DFT results

| Formula | Space group | System | Theory | Remark | Result | observed |
|---|---|---|---|---|---|---|
| VZrPt2S8 | #156 | external pressure of 0.5 GPa | r2SCAN+D3(BJ) | - | a-axis length 3.525 Å; c-axis lattice parameter 21.21 Å; density 5.740 g/cc; nearest-neighbor distance averaged over all atoms 2.426 Å; smallest first-neighbour distance of vanadium 2.411 Å; maximum first-shell V–neighbour separation r_max 2.422 Å | - |
| V3Fe4 | #139 | biaxial ε∥ = -1%, (001) plane | r2SCAN meta-GGA | doubtful | mean density of states in a window of roughly ±0.2 eV centred on EF 0.453 states/eV per atom; spin polarization near the Fermi level -2.04 %; maximum local spin moment 2.373 μ_B | - |
| TlPbI2Br | #47 | external pressure of 1.5 GPa | DFT (PBEsol) | doubtful | CBM effective mass 0.49 m0 | - |
| γ-Nb4N3 | #139 | [110] axis strained uniaxially by -1.5% | PBEsol+DMFT | - | computed bandgap energy 0.00 eV | unstrained Nb4N3 (tetragonal, I4/mmm): band gap 0 eV (a metal, no gap) |